Q: What does r2SCAN give for orthorhombic Ca2F8GaNa (Cmmm, no. 65)?
A: The main component V_zz of the EFG tensor at Na is -2.33 ×10²¹ V/m², the Na quadrupolar asymmetry parameter η_Q is 0.67, the Na quadrupolar coupling constant C_Q (absolute value) is 5.86 MHz, the max. NQR freq. (Na) is 3.14 MHz, the main component V_zz of the EFG tensor at Ca is -1.84 ×10²¹ V/m² and the Ca quadrupolar asymmetry parameter η_Q is 0.46.

Q: What does r2SCAN give for Y2CTe (P63/mmc) (remark: metallic, and in good metals electrons carry most of the heat)?
A: The B/G is 1.50, the longitudinal speed of sound is 5.44 km/s, the transverse speed of sound is 3.23 km/s, the mean sound speed is 3.58 km/s, the Debye temperature T_D is 378 K and the minimum lattice thermal conductivity is 0.83 W m-1 K-1.

Q: What does HSE06 give for tetragonal Al4C2SSe (I-4, no. 82)?
A: The calculated electronic band gap is 2.28 eV.

Q: What does r2SCAN give for monoclinic C2V5 (C2/c, no. 15)?
A: The ρλ product along the least favorable axis is 36.6 ×10⁻¹⁶ Ω m².

Q: What does r2SCAN give for orthorhombic AgAuTi2 (Pmma, no. 51)?
A: The mean Bader atomic volume of titanium is 13.1 Å3, the mean Bader atomic volume of silver is 18.9 Å3 and the mean Bader atomic volume of gold is 22.2 Å3.

Task: estimate the r2SCAN result for NiAs-type VP (P63/mmc).
Answer: ρλ product along the least favorable axis 31.4 ×10⁻¹⁶ Ω m²

Task: estimate the r2SCAN result for rhombohedral Ge2Nb2Ru3 (R3m, no. 160).
Answer: V/N 15.8 Å³/atom

Task: estimate the r2SCAN+rVV10 result for rhombohedral SeSn2Te2 (R-3m, no. 166).
Answer: DOS at the Fermi level (SOC included) 0.40 per eV per atom

Task: estimate the r2SCAN result for cubic GaNiSn (F-43m, no. 216).
Answer: occupation n_5s per Sn atom 1.3, centroid of the occupied Sn 5s PDOS (E_F = 0) -7.87 eV, occupation n_5p per Sn atom 2.6 and centroid of the occupied Sn 5p PDOS (E_F = 0) -3.79 eV

Task: estimate the r2SCAN+U result for orthorhombic Cl3Cu5NaO8Se2 (Pnma, no. 62).
Answer: mean Bader atomic volume of sodium 10.1 Å3, mean Bader atomic volume of copper 10.9 Å3, mean Bader atomic volume of selenium 16.2 Å3, mean Bader atomic volume of chlorine 32.3 Å3 and mean Bader atomic volume of oxygen 13.4 Å3

Task: estimate the r2SCAN+rVV10 result for Y4Bi3Te (I4/mmm).
Answer: rigidity modulus 38.4 GPa, elastic modulus (E) 95.8 GPa, Poisson's ratio (μ) 0.25, theoretical density 7.53 g/cm^3, bulk modulus of elasticity 62.6 GPa and universal elastic anisotropy index 1.3

Q: What does r2SCAN+rVV10 give for rhombohedral S2TlY (R-3m, no. 166)?
A: The electron mass m* in the basal (ab) plane is 1.2 m_e and the effective electron mass in the c direction is 0.68 m_e.

Task: estimate the HSE06 result for tetragonal CrO6TaTi (P4_2nm, no. 102).
Answer: calculated smallest valence-to-conduction band separation at the same k-point 3.64 eV and calculated energy gap including spin-orbit interaction 3.57 eV

Task: estimate the r2SCAN with spin–orbit coupling result for triclinic CeHf3O8 (P-1, no. 2).
Answer: hole-band spin splitting 0.00 meV, valence-band spin-splitting constant 0.00 eV Å, conduction-band spin splitting Δ_c 0.00 meV and conduction-band spin-splitting coefficient α 0.00 eV Å

Q: What does r2SCAN+U give for Y2NiPtO6 (P21/c)?
A: The occupation n_2p per O atom is 5.0 and the centroid of the occupied O 2p PDOS (E_VBM = 0) is -3.33 eV.

Task: estimate the GW (G0W0@HSE06) result for cubic Pb3SnTe4 (Pm-3m, no. 221).
Answer: calculated smallest valence-to-conduction band separation at the same k-point 0.48 eV, VBM quasiparticle weight Z 0.77 and spectral weight of the quasiparticle peak at the CBM 0.77

Q: What does r2SCAN give for tetragonal HPtZr (P4/nmm, no. 129)?
A: The mean Bader atomic volume of zirconium is 12.4 Å3, the mean Bader atomic volume of platinum is 21.4 Å3 and the mean Bader atomic volume of hydrogen is 6.3 Å3.

Q: What does r2SCAN give for monoclinic Ca3O7Ru2 (P2/c, no. 13)?
A: The electronic density of states at the Fermi level N(E_F) is 0.28 per eV per atom.

Q: What does r2SCAN give for tetragonal Ca2CuNSe (P4/mmm, no. 123)?
A: The m_h (∥ ab) is 1.5 m_e and the effective mass of holes in the c direction is 0.57 m_e.

Q: What does r2SCAN+U give for tetragonal Ba3Fe2O7 (I4/mmm, no. 139)?
A: The real permittivity ε′ at 633 nm is 3.1 and the imaginary part of the dielectric function at 633 nm is 3.1.

Q: What does HSE06 give for tetragonal PbSr4Te5 (I4/mmm, no. 139)?
A: The calculated electronic band gap is 1.86 eV.

Q: What does r2SCAN+rVV10 shifted to the HSE06 gap give for triclinic C20H26N4O6 (P-1, no. 2)?
A: The n(589 nm) at 52° from the b axis is 1.50, the n(589 nm) at 30° from the a axis is 1.78 and the 589 nm refractive index for polarization 42° off the c-axis is 1.83.

Q: What does r2SCAN+rVV10 shifted to the HSE06 gap give for monoclinic NaNpRb2Se4 (P2/m, no. 10)?
A: The zero-frequency electronic refractive index is 2.60, the ε_inf is 6.78, the refractive index n (λ = 589 nm) is 2.44, the optical anisotropy Δn in the long-wavelength limit is 0.496, the birefringence at 589 nm is 0.528 and the direct absorption onset at α = 1 μm⁻¹ is 1.04 eV.

Task: estimate the r2SCAN result for tetragonal GaNi3Si4Y2 (P-4m2, no. 115).
Answer: occupation n_4d per Y atom 2.3, centroid of the occupied Y 4d PDOS (E_F = 0) -3.09 eV, occupation n_3d per Ni atom 8.9, centroid of the occupied Ni 3d PDOS (E_F = 0) -2.54 eV, occupation n_4s per Ga atom 1.0 and centroid of the occupied Ga 4s PDOS (E_F = 0) -8.41 eV